Calculated properties

When an O vacancy with added NH near the interface of amorphous HfO2 on amorphous SiO2 (1.2 Å into the amorphous HfO2 from interface 1) is calculated with HISS (remark: one site in one model; a metastable level in HSE06; its depth differs with its charge; the same calculation in HSE06 missed its lab check), the transition level above valence band of amorphous HfO2 (+1/0) is 1.48 eV.
When missing O atom with H added, near the boundary of amorphous HfO₂ on amorphous Al₂O₃ (a-HfO₂ side of interface 1, d = 1.9 Å) is calculated with TASK (remark: one site in one model; the passivant doesn't stay bonded at the defect; a nearby site is lower; a lower state of another sort isn't counted; includes a wider rearrangement of the stack; the same calculation in HSE06 missed its lab check), the transition level above valence band of amorphous HfO2 (+3/+1) is 2.19 eV.